Simulation summary

compound & space group & system & functional & calculated electronic band gap [eV] & experiment \\
\hline
Zr₄InC₂S & P6̄m2 & (112̄0) face, 5.0 Å thick & HSE & 0.0 & - \\
PdGaF₆ & P1̄ & - & r²SCAN+SOC & 0.0 & - \\
SnGe₅SSe₅ & Pm & - & HSE & 0.4 & - \\
RbScS₂ & R3̄m & (112̄0) face, 9.5 Å thick & HSE & 2.8 & - \\
Cs₄K₄Te₃Se & I4mm & - & HSE & 2.7 & - \\
Ba5SnS6 & C2/m & (010) surface, 13.3 Å film & GGA-PBEsol & 1.7 & - \\
IrIn2O6 & Pnnm & (001) surface, 13.1 Å film & HISS+SOC & 0.0 & - \\
Fe₄Ir & - & (110)-cut slab, slab thickness ca. 9 Å, Miller indices {310} in the underlying cubic lattice, Mn substitution at the outermost Fe positions & HSE & 0.0 & - \\
Cu₂HfS₃ & P2₁/m & (010) face, 9.1 Å thick & HISS & 1.5 & - \\
LiBaInCl₆ & P312 & (112̄0) face, 13.1 Å thick & HISS & 5.1 & - \\
HgO & C2/c & - & HSEsol & 2.2 & HgO (montroydite, Pnma): band gap = 1.9 eV \\
Ca₈Mg₂Rh & C2/m & (001) face, 13.4 Å thick & r²SCAN-L & 0.0 & - \\
MgZr₂Ti & P4/mmm & (110) face, 6.4 Å thick & HISS & 0.0 & - \\
MoNiCu2 & P4mm & (110) surface, 7.3 Å film & r²SCAN & 0.0 & - \\
TiTaMo2 & Cmcm & (010) surface, 8.9 Å film & HSE & 0.0 & - \\
AuInBi & P3m1 & - & HSE & 0.0 & - \\
ZnPS₃ & P1̄ & 2D sheet, 1L & HISS & 4.8 & bulk ZnPS3 (C2/m): optical gap = 3.4 eV \\
Sc₃Ir₂In₃ & P6̄2m & (101̄0) face, 6.4 Å thick & BEEF-vdW & 0.0 & - \\
Ti₂FeIn & P1̄ & - & vdW-DF-C09 & 0.0 & - \\
Co₄RhNiAl₆ & Imm2 & - & HSE & 0.0 & - \\
AlB2-type GdB₂ & - & - & HSE & 0.0 & - \\
LuBiO₄ & P2/c & (001) face, 10.8 Å thick & HISS & 3.0 & - \\
OsGe & P213 & - & evGW0@PBEsol & 0.7 & - \\
BeHgS₂ & Pna2₁ & (100) face, 9.6 Å thick & HSE12s & 2.8 & - \\
MgCdZn3Te5 & - & (010) film, about 9 Å thick (on the ordered crystal's own axes), with S for the outermost Te & HISS & 2.8 & - \\
In2TeS & Pmn21 & - & HSE & 1.2 & - \\
Sc₄Ir₂Rh & R3̄m & (101̄1) face, 7.6 Å thick & r²SCAN & 0.0 & - \\
Ca₈PtIn₂ & C2/m & (001) face, 20.2 Å thick & AM05 & 0.0 & - \\
La₂IrPd & Fm3̄m & (110) face, 5.0 Å thick & HSE & 0.0 & - \\
ZrRh₅Al₄ & - & (101)-cut slab, ~9 Å thick, indexed on the ordered crystal's axes, outermost Al replaced by Ga & GGA-PBEsol & 0.0 & - \\
GeBiTe₃ & P3̄1m & 2D sheet, 4 layers thick & HSE06+D3(BJ) & 1.0 & - \\
Pb₄Cd₂Se₅Te & P3̄m1 & (101̄0) face, 11.0 Å thick & r²SCAN & 1.0 & - \\